DFT results

We ran PET-MAD-S 1.6 (machine-learned potential) on LaYAgZn (F-43m) and found that its cell volume per atom is 25.2 Å³/atom.